DFT results

| Formula | Case | Theory | Remark | Shortest Y–O bond length [Å] | Maximum bond distance r<sub>max</sub>(Y–O) [Å] | Shortest Y–O bond length to the adsorbate [Å] | d<sub>max</sub>(Y–O) to the adsorbate [Å] |
|---|---|---|---|---|---|---|---|
| hydroxylated bixbyite Y2O3(111), with 3.1 bridging OH per nm² | surface Y atom (bonded to 5 O, and to 2 O of the adsorbate; 1.4 Å below the adsorbate-free surface's top heavy atom) beside reacted acetylacetone (enol) (split into C5H7O2 (on Y) and H (on O)), coverage 0.52 per nm² | r2SCAN+rVV10 | other products may be lower | 2.17 | 2.49 | 2.39 | 2.72 |